Simulation summary

Within r2SCAN+rVV10, Nb(110) (Im3̄m) on top of NiSi₂(110) (Fm3̄m) is found to have a work of separation of 4.02 J/m², a shortest distance across of 2.52 Å and a contact potential of -0.03 eV.